Simulation summary

When hexagonal diiron silicide [P-62m] is calculated with DFT (r2SCAN), the DOS within ~0.2 eV of E_F is 0.402 states/eV per atom, the spin polarization around the Fermi energy is -66.42 % and the maximum local spin moment is 2.546 μ_B. We ran PET-MAD-S 1.6 (machine-learned potential) on trigonal Hf6PtSn [P3] and found that its energy relative to the ordered P-3 structure is 2.144 meV per atom.